compound  symmetry  system  theory  remark  surface energy per unit area [J m-2]
tetragonal TiPtAu(101) surface  P4/nmm  t$_{film}$ = 9.3 Å  DFT-HSE06  doubtful: it includes the strain energy of another functional's geometry  2.3
rhombohedral KInSbH(11-20) surface  R3m  t$_{film}$ = 11.3 Å  DFT-PBEsol  -  0.4
SrZn2Al5  Immm  (010) surface, 14.6 Å film  DFT-r2SCAN  -  0.9
trigonal Sc$_{2}$ZrN$_{3}$(10-10) surface  P-3m1  t$_{film}$ = 11.0 Å  DFT-r2SCAN  -  2.8
tetragonal Ag$_{2}$CdSiS$_{4}$(100) surface  I-42m  t$_{film}$ = 13.8 Å  DFT (LDA)  doubtful: it includes the strain energy of another functional's geometry  0.8
monoclinic CsHgBrI$_{2}$(100) surface  P2$_{1}$/m  t$_{film}$ = 7.8 Å  HISS  doubtful: it includes the strain energy of another functional's geometry  0.0
Cr5Fe3  Cmmm  (010) surface, 3.9 Å film  DFT (LDA)  doubtful: it includes the strain energy of another functional's geometry  3.3
rhombohedral Ti$_{3}$Rh$_{4}$Au(10-10) surface  R-3m  t$_{film}$ = 6.3 Å  DFT-PBEsol  -  2.2
rhombohedral FeCo$_{3}$(11-20) surface  R-3m  t$_{film}$ = 6.2 Å  HISS  doubtful: it includes the strain energy of another functional's geometry  1.9
tetragonal Rh$_{3}$CuGa$_{4}$(100) surface  I4/mmm  t$_{film}$ = 10.1 Å  DFT-PBEsol  -  1.5
cubic MgTi$_{4}$O$_{8}$(001) surface  F-43m  t$_{film}$ = 8.4 Å  DFT (LDA)  doubtful: it includes the strain energy of another functional's geometry  0.9
tetragonal Ba$_{4}$Sr$_{4}$Ca$_{5}$(101) surface  I4/m  t$_{film}$ = 11.0 Å  PET-OMat-S (machine-learned potential)  -  0.4
RuAsSe  P21/c  (001) surface, 11.3 Å film  DFT-r2SCAN  -  1.0
tetragonal Rb$_{2}$PdBr$_{4}$Cl$_{2}$(101) surface  I4/mmm  t$_{film}$ = 5.9 Å  DFT-r2SCAN  -  0.1
orthorhombic Ta$_{3}$W$_{2}$C$_{5}$(010) surface  Immm  t$_{film}$ = 8.8 Å  DFT-PBEsol  -  1.6
tetragonal Ta$_{5}$Rh$_{4}$Pt(110) surface  P4/mmm  t$_{film}$ = 6.0 Å  r²SCAN+D3(BJ)+SOC  doubtful: it includes the strain energy of another functional's geometry  3.2